Relaxed structures from a DFT study of an O vacancy near the interface of Al2O3 on GaN(0001)

They can include metastable forms and reference structures, such as a clean host or a free molecule. Learned potentials proposed many of the starting structures, and made any amorphous part.

A reaction's end (Al52Ga75H6N75O78, charge +2), relaxed in r2SCAN:
286
Lattice="11.4785 0 0 -0.4415 11.47 0 -0.3313 -0.3754 23.6772" pbc="T T T"
N 8.736 2.454 0.13
N 2.524 4.019 0.092
N 10.949 4.795 0.106
N 7.849 5.496 0.063
N 6.945 8.554 0.147
N 0.791 10.101 0.07
N 6.529 0.17 0.237
N 0.332 1.694 0.202
N 4.729 6.276 0.183
N 3.876 9.359 0.181
N 1.667 7.07 0.263
N 10.034 7.839 0.305
N 9.149 10.891 0.296
Ga 5.154 1.483 0.692
Ga 2.151 2.208 0.716
Ga 7.35 3.733 0.705
Ga 10.473 3.021 0.774
Ga 4.306 4.475 0.772
Ga 1.211 5.248 0.809
Ga 9.576 6.003 0.812
Ga 6.539 6.753 0.789
Ga 3.46 7.574 0.842
Ga 5.647 9.825 0.823
Ga 2.54 10.635 0.77
Ga 10.957 11.35 0.823
Ga 8.29 0.729 0.867
Ga 0.33 8.361 0.855
Ga 8.668 9.085 0.897
N 5.18 1.44 2.676
N 2.107 2.205 2.684
N 10.499 2.977 2.726
N 7.392 3.729 2.694
N 4.303 4.492 2.73
N 6.523 6.785 2.744
N 2.537 10.621 2.726
N 8.281 0.689 2.791
N 1.221 5.265 2.753
N 9.607 6.014 2.763
N 3.428 7.562 2.775
N 0.344 8.33 2.786
N 8.711 9.087 2.817
N 5.638 9.849 2.763
N 10.947 11.376 2.758
Ga 5.634 3.214 3.343
Ga 6.5 0.178 3.372
Ga 3.425 0.937 3.351
Ga 0.347 1.702 3.366
Ga 8.727 2.483 3.376
Ga 2.542 3.98 3.37
Ga 10.937 4.75 3.397
Ga 7.836 5.5 3.374
Ga 4.757 6.273 3.375
Ga 1.664 7.043 3.409
Ga 10.048 7.801 3.404
Ga 6.946 8.565 3.415
Ga 3.864 9.354 3.387
Ga 0.789 10.111 3.413
Ga 9.171 10.878 3.407
N 6.514 0.167 5.325
N 3.418 0.928 5.31
N 0.341 1.688 5.326
N 8.743 2.465 5.333
N 5.639 3.217 5.305
N 2.538 3.981 5.334
N 7.846 5.511 5.332
N 4.758 6.283 5.334
N 3.864 9.347 5.341
N 10.944 4.745 5.354
N 1.662 7.037 5.361
N 10.054 7.799 5.359
N 6.958 8.573 5.362
N 0.779 10.097 5.358
N 9.179 10.864 5.355
Ga 8.289 0.674 5.95
Ga 5.183 1.437 5.939
Ga 7.405 3.726 5.95
Ga 4.314 4.491 5.935
Ga 11.384 -0.092 5.987
Ga 2.099 2.195 5.968
Ga 10.508 2.961 5.987
Ga 1.223 5.257 5.998
Ga 9.612 6.012 5.979
Ga 6.527 6.785 5.971
Ga 3.431 7.558 5.965
Ga 0.338 8.312 5.994
Ga 8.732 9.079 5.986
Ga 5.633 9.856 5.968
Ga 2.539 10.62 5.974
N -0.084 -0.108 7.946
N 8.3 0.659 7.901
N 5.175 1.431 7.889
N 2.094 2.191 7.933
N 7.414 3.719 7.904
N 4.318 4.497 7.892
N 9.616 5.999 7.939
N 6.539 6.791 7.936
N 3.433 7.562 7.928
N 5.633 9.859 7.927
N 2.526 10.614 7.93
N 10.525 2.953 7.959
N 1.227 5.26 7.981
N 0.339 8.299 7.956
N 8.739 9.069 7.95
Ga 6.525 0.19 8.519
Ga 8.741 2.436 8.529
Ga 5.641 3.208 8.49
Ga 2.569 3.965 8.535
Ga 4.763 6.28 8.509
Ga 3.859 9.358 8.54
Ga 3.419 0.921 8.557
Ga 0.349 1.654 8.61
Ga 10.928 4.743 8.604
Ga 7.853 5.495 8.555
Ga 1.681 7.058 8.584
Ga 10.053 7.774 8.585
Ga 6.96 8.592 8.55
Ga 0.777 10.075 8.599
Ga 9.185 10.865 8.565
N 5.641 3.207 10.43
N 6.519 0.235 10.459
N 3.401 0.919 10.519
N 8.749 2.43 10.47
N 2.607 3.956 10.504
N 7.837 5.481 10.526
N 4.777 6.291 10.471
N 10.042 7.74 10.543
N 6.937 8.624 10.541
N 3.846 9.384 10.499
N 9.198 10.857 10.513
N 0.35 1.613 10.615
N 10.939 4.743 10.615
N 1.724 7.063 10.593
N 0.776 10.016 10.571
Ga 4.381 4.495 11.041
Ga 1.296 5.247 11.043
Ga 6.546 6.803 11.05
Ga 5.168 1.464 11.094
Ga 10.481 2.906 11.105
Ga 7.398 3.671 11.064
Ga 3.519 7.606 11.102
Ga 8.746 9.093 11.088
Ga 5.604 9.962 11.058
Ga 8.291 0.653 11.176
Ga 2.117 2.195 11.175
Ga 0.308 8.24 11.226
Ga 2.504 10.618 11.175
Ga 9.557 5.995 11.28
Ga -0.541 11.263 11.267
H 8.324 0.563 12.708
O 7.317 3.231 12.878
O 4.951 4.633 12.88
O 1.448 5.173 12.899
O 4.147 7.632 12.939
O 8.874 8.936 12.933
O 5.233 10.318 12.87
O 4.857 1.684 12.957
O 1.841 2.505 13.032
O 10.417 2.963 13.035
O 6.561 6.954 12.98
O 2.455 10.922 13.043
O 9.048 6.075 13.122
O 0.048 7.857 13.129
O -0.363 10.707 13.088
Al 0.525 3.68 13.636
Al 5.035 6.22 13.586
Al 8.117 7.537 13.702
Al 4.475 -0.009 13.846
Al 5.623 3.143 13.767
Al 8.769 2.899 13.865
Al 0.803 6.456 13.941
H 2.502 7.8 13.921
Al 5.121 8.906 13.877
Al 10.421 9.198 14.007
Al 1.058 11.128 14.238
H 1.978 8.2 14.286
O -0.334 5.101 14.476
Al 2.746 2.471 14.574
O 8.665 1.351 14.766
Al 9.488 5.698 14.893
O 6.734 8.613 14.852
O 4.127 3.494 14.981
O 9.504 7.663 15.031
O 5.587 0.525 15.108
O 3.122 0.807 15.128
O 4.089 9.62 15.057
O 0.458 0.815 15.183
O 8.919 4.046 15.157
O 0.706 9.64 15.198
O 9.407 10.272 15.208
Al 10.165 0.535 15.35
O 6.631 2.998 15.284
O 1.261 3.28 15.338
O 4.7 6.549 15.315
O 1.519 6.154 15.582
Al 7.074 1.212 15.665
O 7.49 6.001 15.72
Al 7.913 9.648 15.901
Al 0.309 4.893 16.227
Al 6.479 7.361 16.248
Al 7.464 4.265 16.292
Al 3.1 6.554 16.257
Al 4.557 0.896 16.562
O 10.316 5.905 16.615
O 7.256 11.093 16.59
Al 0.62 2.005 16.676
Al 4.409 3.938 16.701
Al 4 9.279 16.744
O 10.329 1.544 16.795
O 2.574 8.181 16.834
Al 0.998 9.149 16.841
Al 9.602 7.497 16.984
O 7.945 8.275 17.035
O 6.201 1.484 17.288
O 3.833 2.382 17.316
O 5.956 4.518 17.41
O 3.273 5.196 17.379
O 5.238 8.076 17.363
O 10.804 8.774 17.375
O 0.174 3.65 17.508
O 3.968 10.84 17.549
O 8.61 3.955 17.737
Al 9.557 2.505 18.019
Al 7.168 0.362 18.127
O 1.532 1.379 18.075
O 1.513 9.87 18.433
O 8.517 1.229 18.753
O 9.589 6.986 18.827
Al 9.019 5.26 18.904
Al 3.365 2.352 19.028
Al 10.338 9.432 18.991
Al 5.021 7.698 19.123
Al 1.567 0.015 19.2
Al 5.858 4.635 19.242
O -0.615 11.101 19.237
Al 2.893 5.343 19.33
O 1.574 6.626 19.289
O 8.711 10.108 19.281
O 5.931 10.778 19.289
Al 0.355 3.49 19.379
O 2.173 3.681 19.357
O 4.614 6.018 19.405
O 3.686 8.837 19.411
Al 4.107 10.682 19.442
O 10.595 2.229 19.451
O 3.381 0.624 19.637
O 10.672 4.888 19.565
Al 1.859 8.437 19.605
Al 9.884 0.561 19.687
O 4.835 3.253 19.709
O 7.486 5.13 19.796
Al -0.281 6.641 19.773
O 6.498 8.08 19.914
Al 7.161 9.654 19.852
O 0.006 8.456 19.954
O 1.555 -0.274 21.135
O 0.55 3.603 21.315
O 2.989 5.196 21.285
O 3.942 10.615 21.345
O 9.334 0.635 21.404
O 6.724 2.072 21.371
O 1.96 8.639 21.423
O 10.762 6.347 21.536
O 3.401 2.306 21.569
Al 5.241 2.938 21.614
O 8.948 3.849 21.599
O 5.756 4.779 21.575
O 7.291 9.731 21.614
Al 3.139 0.477 21.711
Al 7.567 5.116 21.733
O 8.016 6.916 21.727
O 4.798 7.653 21.706
O 10.06 9.281 21.759
Al 0.455 9.63 21.83
Al 8.337 2.133 21.93
Al 2.233 3.67 21.883
Al 10.609 4.521 21.883
Al 6.622 8.066 21.897
Al 4.433 5.908 22.005
Al 3.6 8.988 22.008
Al 9.622 7.54 22.164
Al 8.783 10.486 22.16
H 6.234 -0.223 22.893
H -0.016 1.301 22.857
H 1.331 6.72 22.92
N 3.081 0.517 23.666
N 5.255 2.866 23.675

A reaction's end (Al52Ga75H6N75O78, charge +2), relaxed in r2SCAN:
286
Lattice="11.4785 0 0 -0.4415 11.47 0 -0.3313 -0.3754 23.6772" pbc="T T T"
N 7.85 5.495 0.044
N 0.789 10.088 0.038
N 8.733 2.458 0.125
N 5.612 3.238 0.112
N 2.529 4.017 0.087
N 10.942 4.797 0.139
N 6.952 8.551 0.149
N 6.532 0.171 0.248
N 0.337 1.692 0.198
N 4.733 6.263 0.164
N 3.886 9.362 0.171
N 1.672 7.063 0.255
N 10.033 7.835 0.297
N 9.151 10.892 0.305
Ga 5.152 1.458 0.742
Ga 2.155 2.202 0.721
Ga 2.538 10.631 0.75
Ga 10.475 3.01 0.781
Ga 7.391 3.75 0.753
Ga 4.295 4.487 0.807
Ga 1.215 5.247 0.818
Ga 9.564 6.011 0.822
Ga 6.547 6.75 0.783
Ga 3.468 7.575 0.828
Ga 0.332 8.357 0.845
Ga 5.655 9.82 0.827
Ga 10.965 11.342 0.814
Ga 8.295 0.732 0.873
Ga 8.672 9.084 0.9
N 5.183 1.434 2.702
N 2.114 2.204 2.684
N 10.504 2.972 2.729
N 7.405 3.73 2.721
N 4.304 4.492 2.747
N 6.526 6.78 2.74
N 2.539 10.62 2.71
N 10.956 11.373 2.75
N 8.287 0.69 2.794
N 1.227 5.261 2.754
N 9.609 6.014 2.767
N 3.435 7.559 2.762
N 0.351 8.327 2.775
N 8.719 9.085 2.817
N 5.643 9.847 2.763
Ga 6.51 0.172 3.384
Ga 3.423 0.93 3.363
Ga 0.354 1.697 3.372
Ga 8.739 2.478 3.395
Ga 5.64 3.213 3.358
Ga 2.542 3.976 3.384
Ga 10.941 4.748 3.401
Ga 7.843 5.505 3.391
Ga 4.761 6.276 3.384
Ga 1.671 7.041 3.406
Ga 10.057 7.8 3.406
Ga 6.952 8.562 3.414
Ga 3.866 9.353 3.381
Ga 0.795 10.107 3.41
Ga 9.181 10.877 3.407
N 6.523 0.166 5.326
N 3.421 0.926 5.316
N 0.35 1.688 5.329
N 8.753 2.461 5.344
N 5.644 3.214 5.313
N 2.541 3.978 5.339
N 7.855 5.511 5.34
N 4.763 6.281 5.336
N 3.867 9.345 5.332
N 10.95 4.741 5.354
N 1.667 7.033 5.354
N 10.065 7.795 5.356
N 6.968 8.573 5.356
N 0.786 10.094 5.351
N 9.189 10.866 5.352
Ga 5.189 1.43 5.948
Ga 4.315 4.488 5.944
Ga -0.084 -0.093 5.99
Ga 8.296 0.669 5.96
Ga 2.106 2.196 5.984
Ga 10.519 2.961 5.999
Ga 7.412 3.723 5.954
Ga 1.228 5.255 6.006
Ga 9.624 6.011 5.986
Ga 6.534 6.786 5.971
Ga 3.432 7.558 5.966
Ga 0.347 8.31 5.995
Ga 8.746 9.078 5.981
Ga 5.637 9.853 5.962
Ga 2.544 10.617 5.98
N -0.069 -0.105 7.945
N 8.304 0.655 7.907
N 5.182 1.42 7.893
N 2.103 2.198 7.946
N 7.422 3.713 7.901
N 4.317 4.489 7.896
N 9.631 5.996 7.943
N 6.55 6.793 7.925
N 3.431 7.558 7.921
N 8.762 9.072 7.937
N 5.638 9.857 7.91
N 2.533 10.613 7.93
N 10.536 2.954 7.969
N 1.231 5.256 7.983
N 0.35 8.296 7.951
Ga 6.53 0.176 8.534
Ga 8.75 2.432 8.533
Ga 5.647 3.199 8.486
Ga 7.863 5.49 8.542
Ga 4.769 6.28 8.491
Ga 6.978 8.604 8.525
Ga 3.869 9.353 8.537
Ga 3.423 0.921 8.566
Ga 0.36 1.655 8.624
Ga 2.567 3.972 8.567
Ga 10.941 4.744 8.628
Ga 1.681 7.048 8.596
Ga 10.069 7.773 8.587
Ga 0.786 10.069 8.605
Ga 9.2 10.867 8.561
N 5.648 3.189 10.418
N 4.789 6.289 10.436
N 6.522 0.207 10.478
N 3.4 0.921 10.523
N 8.76 2.428 10.469
N 2.602 3.975 10.55
N 7.842 5.477 10.506
N 10.063 7.739 10.545
N 6.978 8.644 10.49
N 3.858 9.371 10.481
N 9.22 10.871 10.504
N 0.363 1.621 10.624
N 10.946 4.748 10.646
N 1.712 7.046 10.594
N 0.783 10.007 10.572
Ga 4.402 4.496 11.015
Ga 6.562 6.831 10.971
Ga 5.174 1.446 11.099
Ga 10.49 2.907 11.116
Ga 7.402 3.668 11.051
Ga 1.293 5.259 11.142
Ga 3.504 7.59 11.082
Ga 8.778 9.106 11.068
Ga 5.618 9.921 11.088
Ga 8.299 0.648 11.171
Ga 2.125 2.2 11.209
Ga 2.519 10.604 11.163
Ga 9.547 6.005 11.274
Ga 0.326 8.235 11.257
Ga -0.52 11.269 11.27
H 8.354 0.57 12.705
O 5.027 4.62 12.837
O 7.332 3.213 12.859
O 6.532 7.126 12.856
O 3.995 7.513 12.887
O 8.971 8.983 12.912
O 5.246 10.124 12.899
O 4.895 1.628 12.953
O 10.416 2.97 13.047
O 1.358 5.212 13.034
O 2.478 10.886 13.02
O 1.821 2.531 13.063
O 8.963 6.141 13.101
O -0.326 10.747 13.09
O 0.102 7.885 13.176
Al 5.088 6.225 13.474
Al 5.62 3.111 13.731
Al 0.49 3.695 13.703
Al 8.092 7.664 13.653
Al 4.522 -0.188 13.839
Al 8.767 2.851 13.844
Al 5.096 8.668 13.947
Al 10.491 9.23 14.013
Al 0.717 6.488 14.125
H 2.517 7.433 14.051
Al 1.106 11.168 14.233
Al 2.724 2.472 14.608
O 11.008 5.13 14.571
H 2.098 7.776 14.586
O 8.666 1.323 14.768
O 6.901 8.692 14.796
O 4.101 3.547 14.925
Al 9.291 5.718 14.851
O 4.052 9.602 15.011
O 5.59 0.464 15.087
O 3.082 0.771 15.095
O 8.907 4.002 15.138
O 5.089 6.951 15.052
O 9.614 7.623 15.058
O 0.438 0.826 15.182
O 6.613 2.951 15.246
O 0.711 9.695 15.206
O 9.436 10.25 15.226
Al 10.157 0.506 15.356
O 1.211 3.272 15.387
O 7.542 5.986 15.648
Al 7.056 1.19 15.651
Al 7.923 9.686 15.915
O 1.08 6.208 15.991
Al 6.489 7.378 16.133
Al 7.444 4.227 16.237
Al -0.058 4.842 16.319
Al 4.529 0.837 16.494
O 7.266 11.126 16.61
Al 0.565 1.965 16.661
Al 4.35 3.963 16.656
Al 3.982 9.203 16.687
O 10.303 1.422 16.858
O 9.969 5.823 16.875
O 2.471 8.25 16.894
Al 0.958 9.306 16.873
Al 9.602 7.588 16.95
O 7.952 8.287 17.021
O 3.743 2.35 17.134
O 6.132 1.476 17.271
O 5.93 4.576 17.267
Al 2.206 6.551 17.258
O 5.281 8.115 17.335
O 10.81 8.834 17.41
O -0.035 3.551 17.525
O 3.217 5.145 17.484
O 3.925 10.796 17.499
O 8.518 3.863 17.714
Al 9.556 2.485 18.031
Al 7.134 0.398 18.128
O 1.529 1.357 18.067
O 1.519 9.943 18.481
Al 9.078 5.36 18.646
O 8.471 1.249 18.792
Al 3.134 2.254 18.78
O 9.619 7.202 18.916
O 1.512 6.759 18.962
Al 5.934 4.67 19.087
Al 5.067 7.732 19.066
Al 10.242 9.341 19.071
Al 1.497 0.016 19.266
O 4.547 3.524 19.345
O 8.652 10.146 19.311
O 5.88 10.826 19.285
O -0.661 11.048 19.291
Al 0.258 3.518 19.438
O 2.051 3.581 19.366
Al 3.309 4.892 19.4
O 4.734 6.056 19.395
O 3.699 8.832 19.393
Al 4.063 10.69 19.385
O 10.568 2.204 19.506
O 10.671 4.979 19.465
O 3.361 0.661 19.629
Al 1.882 8.501 19.587
Al 9.833 0.527 19.693
O 7.541 5.18 19.682
Al -0.3 6.703 19.77
O 6.495 8.133 19.933
Al 7.099 9.725 19.89
O 0.056 8.51 20.044
O 1.567 -0.263 21.155
O 3.038 5.148 21.235
O 0.524 3.664 21.34
O 3.934 10.618 21.314
O 9.295 0.637 21.419
O 6.696 2.117 21.352
O 1.999 8.612 21.411
O 10.767 6.351 21.532
O 3.515 2.351 21.61
O 8.951 3.86 21.587
O 5.761 4.715 21.55
Al 7.58 5.119 21.647
Al 3.177 0.497 21.693
O 7.999 6.913 21.714
O 4.812 7.644 21.722
O 10.01 9.274 21.743
O 7.241 9.77 21.651
Al 0.451 9.596 21.784
Al 8.328 2.144 21.919
Al 5.28 2.93 21.889
Al 2.236 3.655 21.881
Al 10.588 4.547 21.946
Al 6.619 8.078 21.893
Al 4.464 5.902 21.985
Al 3.623 8.99 21.995
Al 9.602 7.536 22.157
Al 8.757 10.49 22.173
H 6.23 -0.226 22.904
H -0.014 1.296 22.854
H 1.331 6.716 22.912
N 3.094 0.525 23.659

A reaction's end (Al52Ga75H6N75O78, charge +2), relaxed in r2SCAN:
286
Lattice="11.4785 0 0 -0.4415 11.47 0 -0.3313 -0.3754 23.6772" pbc="T T T"
N 7.87 5.505 0.039
N 0.805 10.098 0.042
N 8.752 2.462 0.121
N 2.54 4.026 0.071
N 10.964 4.794 0.112
N 6.545 0.181 0.235
N 0.344 1.698 0.196
N 4.751 6.277 0.171
N 6.966 8.559 0.155
N 3.905 9.371 0.189
N 1.687 7.075 0.263
N 10.051 7.841 0.313
N 9.162 10.895 0.306
Ga 5.168 1.496 0.672
Ga 2.163 2.215 0.698
Ga 7.368 3.748 0.681
Ga 2.551 10.643 0.745
Ga 10.485 3.022 0.774
Ga 4.319 4.482 0.759
Ga 1.228 5.255 0.802
Ga 9.585 6.007 0.808
Ga 6.562 6.755 0.778
Ga 3.482 7.582 0.83
Ga 0.348 8.37 0.849
Ga 5.671 9.835 0.827
Ga 10.976 11.349 0.808
Ga 8.305 0.74 0.863
Ga 8.685 9.088 0.901
N 5.183 1.455 2.664
N 2.109 2.219 2.673
N 10.502 2.987 2.728
N 7.394 3.741 2.683
N 4.305 4.502 2.721
N 1.224 5.275 2.749
N 6.527 6.795 2.741
N 2.539 10.635 2.711
N 8.286 0.703 2.79
N 9.61 6.023 2.763
N 3.435 7.572 2.768
N 0.35 8.342 2.785
N 8.717 9.097 2.823
N 5.646 9.863 2.766
N 10.953 11.387 2.751
Ga 3.427 0.951 3.337
Ga 5.637 3.227 3.334
Ga 6.503 0.193 3.366
Ga 0.351 1.712 3.36
Ga 8.727 2.498 3.372
Ga 2.544 3.99 3.363
Ga 10.94 4.761 3.395
Ga 7.838 5.51 3.371
Ga 4.761 6.283 3.367
Ga 1.668 7.054 3.401
Ga 10.053 7.81 3.401
Ga 6.95 8.575 3.413
Ga 3.866 9.369 3.373
Ga 0.794 10.124 3.406
Ga 9.177 10.891 3.4
N 6.506 0.185 5.322
N 3.407 0.948 5.303
N 0.333 1.707 5.327
N 8.733 2.483 5.336
N 5.63 3.235 5.302
N 2.527 3.998 5.331
N 7.837 5.528 5.334
N 4.748 6.297 5.331
N 3.855 9.366 5.331
N 10.932 4.762 5.358
N 1.651 7.052 5.357
N 10.046 7.812 5.361
N 6.952 8.588 5.363
N 0.771 10.115 5.354
N 9.173 10.882 5.353
Ga 8.281 0.69 5.946
Ga 5.172 1.454 5.932
Ga 7.393 3.745 5.95
Ga 4.3 4.507 5.933
Ga 11.376 -0.073 5.985
Ga 2.091 2.215 5.969
Ga 10.499 2.978 5.986
Ga 1.211 5.272 5.995
Ga 9.599 6.029 5.982
Ga 6.515 6.801 5.969
Ga 3.419 7.578 5.951
Ga 0.328 8.332 5.989
Ga 8.726 9.097 5.981
Ga 5.623 9.872 5.96
Ga 2.532 10.64 5.967
N -0.102 -0.081 7.948
N 8.284 0.678 7.902
N 5.154 1.45 7.884
N 2.074 2.221 7.942
N 7.391 3.744 7.91
N 4.287 4.516 7.896
N 6.511 6.812 7.938
N 3.405 7.586 7.911
N 8.728 9.092 7.949
N 5.617 9.875 7.922
N 2.511 10.64 7.924
N 10.504 2.977 7.967
N 1.196 5.279 7.988
N 9.587 6.022 7.956
N 0.317 8.325 7.954
Ga 6.505 0.208 8.51
Ga 8.717 2.457 8.525
Ga 5.614 3.226 8.485
Ga 4.726 6.307 8.498
Ga 6.95 8.613 8.543
Ga 3.838 9.376 8.533
Ga 3.398 0.946 8.559
Ga 0.33 1.679 8.616
Ga 2.54 3.993 8.552
Ga 10.897 4.766 8.609
Ga 7.818 5.52 8.566
Ga 1.656 7.08 8.57
Ga 10.035 7.8 8.59
Ga 0.763 10.104 8.595
Ga 9.17 10.886 8.569
N 6.492 0.25 10.45
N 5.603 3.223 10.424
N 3.364 0.957 10.522
N 8.716 2.458 10.465
N 4.704 6.32 10.454
N 6.939 8.641 10.533
N 3.819 9.399 10.487
N 9.184 10.883 10.527
N 0.323 1.649 10.626
N 2.554 4.009 10.552
N 7.771 5.52 10.56
N 1.674 7.079 10.568
N 10.024 7.767 10.56
N 0.76 10.054 10.563
N 10.882 4.775 10.662
Ga 4.361 4.521 11.036
Ga 1.225 5.296 11.042
Ga 6.442 6.841 11.039
Ga 5.59 9.966 11.033
Ga 5.14 1.473 11.098
Ga 10.441 2.922 11.118
Ga 7.356 3.688 11.064
Ga 3.442 7.635 11.123
Ga 8.742 9.123 11.109
Ga 8.259 0.676 11.165
Ga 2.083 2.231 11.199
Ga 0.306 8.283 11.216
Ga 2.491 10.645 11.179
Ga -0.108 -0.173 11.28
Ga 9.488 6.042 11.283
H 8.297 0.606 12.697
O 5.279 10.204 12.849
O 7.276 3.227 12.866
O 4.926 4.638 12.875
O 4.872 1.633 12.953
O 10.348 2.952 13.048
O 1.223 5.303 13.019
O 6.263 7.172 12.952
O 3.839 7.614 12.973
O 8.907 8.921 12.982
O 2.479 10.929 13.04
O 1.793 2.612 13.057
O 0.143 8.005 13.094
O -0.349 10.782 13.101
O 8.889 6.168 13.19
H 2.138 5.382 13.411
Al 7.89 7.616 13.569
Al 4.62 6.166 13.691
Al 5.586 3.113 13.758
Al 0.394 3.647 13.752
Al 5.125 8.718 13.795
Al 4.534 -0.157 13.85
Al 8.693 2.822 13.864
Al 10.513 9.267 14.025
Al 0.208 6.709 14.284
Al 1.11 11.179 14.274
H 3.066 5.728 14.426
Al 2.696 2.466 14.604
O 10.963 5.048 14.598
O 8.632 1.276 14.761
O 6.867 8.608 14.827
O 4.117 3.444 14.979
Al 9.26 5.639 14.955
O 4.184 9.612 14.977
O 5.543 0.515 15.122
O 3.044 0.797 15.149
O 10.132 7.52 15.088
O 0.425 0.872 15.155
O 8.846 3.948 15.167
O 0.741 9.696 15.21
O 9.447 10.239 15.232
O 6.599 2.937 15.261
O 4.888 6.774 15.349
Al 10.156 0.517 15.356
O 1.229 3.321 15.378
Al 7.043 1.167 15.673
O 7.535 5.961 15.681
O 1.169 6.34 15.791
Al 7.947 9.648 15.92
Al 2.976 6.521 16.047
Al 6.507 7.341 16.192
Al 7.417 4.173 16.31
Al 0.158 4.891 16.334
Al 4.526 0.889 16.574
O 7.24 11.061 16.604
Al 0.579 1.974 16.697
Al 4.365 3.929 16.696
O 2.669 8.182 16.727
Al 4.103 9.257 16.668
O 10.29 1.494 16.819
Al 1.106 9.158 16.834
O 10.046 5.757 16.866
O 8.123 8.2 16.91
Al 9.79 7.533 16.98
O 6.197 1.468 17.294
O 3.819 2.378 17.345
O 3.23 5.221 17.252
O 5.928 4.516 17.364
O 5.414 8.196 17.373
O -0.538 8.793 17.425
O 0.104 3.597 17.533
O 3.984 10.808 17.509
O 8.541 3.852 17.748
Al 7.16 0.348 18.142
O 1.487 1.321 18.054
Al 9.532 2.456 18.061
O 1.61 9.853 18.448
Al 9.133 5.338 18.68
O 8.517 1.174 18.793
O 9.719 7.16 18.904
Al 3.43 2.372 19.089
Al 5.083 7.71 19.072
Al 10.32 9.314 19.055
Al 1.564 -0.021 19.188
Al 5.925 4.671 19.209
O 2.191 3.695 19.313
Al 2.914 5.366 19.265
O 4.641 6.027 19.313
O 1.609 6.648 19.286
O 8.704 10.075 19.284
O 5.922 10.772 19.297
O -0.607 11.013 19.265
Al 0.352 3.483 19.39
O 3.74 8.813 19.409
Al 4.101 10.659 19.406
O 10.602 2.197 19.479
O 10.713 4.936 19.513
O 3.404 0.623 19.613
Al 1.931 8.442 19.627
Al 9.908 0.501 19.693
O 4.903 3.278 19.695
O 7.578 5.214 19.686
Al -0.213 6.663 19.829
O 6.526 8.077 19.935
Al 7.154 9.666 19.878
O 0.101 8.496 20.063
O 1.587 -0.29 21.12
O 3.042 5.194 21.25
O 0.571 3.629 21.298
O 3.964 10.617 21.33
O 9.356 0.621 21.414
O 6.756 2.078 21.362
O 2.034 8.621 21.448
O 3.418 2.318 21.504
O 5.818 4.814 21.509
Al 5.285 2.959 21.585
O 8.976 3.853 21.58
Al 7.627 5.143 21.649
O 10.797 6.34 21.566
O 7.28 9.749 21.637
Al 3.16 0.472 21.68
O 8.045 6.929 21.727
O 4.836 7.651 21.722
O 10.046 9.271 21.757
Al 0.479 9.591 21.774
Al 8.37 2.132 21.915
Al 2.261 3.689 21.861
Al 10.625 4.523 21.895
Al 6.646 8.066 21.901
Al 4.472 5.913 21.991
Al 3.654 8.996 22.015
Al 9.643 7.539 22.171
Al 8.787 10.48 22.171
H 6.255 -0.22 22.891
H -0.011 1.301 22.852
H 1.351 6.732 22.92
N 3.097 0.532 23.643
N 5.27 2.883 23.647
